Computed values

## low-density a-InGaZnO$_4$ (ρ = 5.53 g/cm³), H atom (of a hydroxyl; nearest O at 0.990 and 1.66 Å; its O has Zn at 2.01 Å (which has 4 O), Ga at 2.09 Å (5 O), In at 2.25 Å (6 O)) at interstitial H (charge -1; as a hydroxyl; nearest metals Zn at 2.4 Å, Ga at 2.4 Å, Ga at 2.5 Å, Ga at 2.6 Å and In at 2.7 Å)
LAK on r²SCAN geometries results
remark: such values missed their lab check, which had only other elements; a learned potential made the glass; metals trap two of the electrons, and in HSE06 such forms are almost never as stable as charge +1; includes a lasting rearrangement of the glass
C_Q (e²qQ/h) of ²H: 0.206 MHz
asymmetry parameter η of the electric field gradient tensor: 0.05